PtCoFe₆ (R-3m) / GGA-PBEsol / crystallographic density Dx 10.36 g/cm^3 / mean distance to the closest neighbouring atom 2.414 angstrom / lattice parameter along the a axis 4.056 angstrom / c-axis length 19.88 angstrom / mean Fe-site bond distance (CN = 14) 2.650 angstrom